Computed values

At the r2SCAN level, hexagonal Zr₂VAl₃ in P6₃/mmc shows an atomic volume of 18 Å³/atom.
According to r²SCAN+rVV10, orthorhombic Rh₂RuTe₆ in Pnnm has a mass density of 8.41 g/cm3, an energy relative to competing phases of 44 meV atom⁻¹, a cohesive energy of 4.12 eV/atom and an electronic density of states at the Fermi level N(EF) of 0.58 per eV per atom.
At the vdW-DF3-opt2 level, AgSbTeS in Pnma shows a heat of formation of -0.1 eV/atom.
According to Boltzmann equation in r²SCAN, hexagonal Pd₃Tl in P6₃/mmc (temperature: 300) has a r2SCAN BTE mode-averaged phonon linewidth normalized by frequency at 300 K of 4.20 % and a coherence fraction κC/(κP + κC) at 300 K from r2SCAN BTE calculations of 13.00 %.
At the r²SCAN+U+rVV10 level, monoclinic CoInTeO₅ in P2₁ shows an atomic volume of 12 Å³/atom.
At the HSE06 level, BaGe2 in P4332 shows a calculated VBM–CBM gap of 0.5 eV. Experiment gives BaGe2 (orthorhombic, Pnma) a band gap of 1.0 eV.
According to r²SCAN+rVV10, triclinic NH₄Mo₂F₁₃ in P1 has a heat of formation of -2.2 eV/atom.
According to r²SCAN+rVV10, Cr2IrSe5 in P2/c has a heat of formation of -0.6 eV/atom.
According to PBEsol+DMFT at 600 K with a fixed double counting, orthorhombic Rh₄SnV₃O₁₆ in Pmm2 (double counting: fixed, bands: pbesol, kelvin: 600) has a magnetic-ion contribution to the states at the poorer edge of the DMFT gap (0 if there is no gap or a wide band sets it) of 0.00 %.
At the r²SCAN+U level, tetragonal Sr₈Ti₅Re₃O₂₄ in P4/m shows a largest local moment of 1.20 μ_B, a spontaneous magnetization of 0.00 T and a lowest energy among non-FM spin configurations, referenced to FM of -127 meV per magnetic atom.
According to r²SCAN+rVV10, orthorhombic Cu₂Te (cuprous telluride) in Pbcm (spin polarisation off) has a mass density of 8.23 g/cm3, a cohesive energy of 3.55 eV/atom and an electronic density of states at the Fermi level N(EF) of 0.156 per eV per atom. In experiments on Cu2Te (phase not stated), the density is 7.27 g/cm³ and the cohesive energy is 3.18 eV per atom (heats of formation).
According to r2SCAN, hexagonal TaN (tantalum mononitride) in P6₃/mmc has a mass density of 15.15 g/cm3, an energy relative to competing phases of 54 meV atom⁻¹, a cohesive energy of 7.68 eV/atom and an electronic density of states at the Fermi level N(EF) of 0.07 per eV per atom. Experiment gives TaN (hexagonal, P-62m) a cohesive energy of 7.8 eV per atom (atomization enthalpy at 298 K, thermochemical cycle). Experiment gives TaN (phase not stated) a density of 13800 kg/m³.
According to r2SCAN, tetragonal MgPt₄Hg₃ in I4/mmm has an incompressibility of 159 GPa.
At the r²SCAN+rVV10 level, orthorhombic PdOsS₃ in Pna2₁ shows an atomic volume of 16 Å³/atom.
At the r²SCAN+U level, orthorhombic MnFe₂F₈ in Cmmm shows a mass density of 3.57 g/cm3 and an energy relative to competing phases of 20 meV atom⁻¹.
At the r2SCAN level, CaHf(BO3)2 in R-3 shows a heat of formation of -3.2 eV/atom.